Computed values

compound; system; functional; remark; E_elec(S = 1/2) − E_elec(S = 3/2) [eV]
gaseous ZrCp(NMe2)⁻; quartet, anion of: (cyclopentadienyl)(dimethylamido)zirconium; ωB97M-V//ωB97X-D3(BJ); a ground state's spin is unsure; -0.14
gaseous MoCl3(OtBu)⁻; quartet, anion of: (tert-butoxo)trichloromolybdenum; ωB97M-V//ωB97X-D3(BJ); the doublet is spin-contaminated, so the true gap may differ much; 0.45
gaseous RhOI⁻; quartet, anion of: iodooxorhodium; r²SCAN-D4//ωB97X-D3(BJ); the doublet is spin-contaminated, so the true gap may differ much; 0.17
gaseous Ru(O2CH); name: (formato)ruthenium; ωB97M-V//ωB97X-D3(BJ); the doublet is spin-contaminated, so the true gap may differ much; 0.38